Calculated properties

alpha-Al$_{2}$O$_{3}$, Ru interstitial defect, charge -1, spin 1/2, about C1 symmetry, nucleus: Al with 6 O at 1.80 to 1.99 Å, 4.55 Å from the atom with the most spin by DD-PBE0 on HSE06 geometries (remark: this charge is never the stable one; the isotropic part lacks core polarization) -> isotropic ²⁷Al hyperfine coupling a 31.0 MHz, axial ²⁷Al hyperfine coupling b (A∥ = a + 2b) 1.75 MHz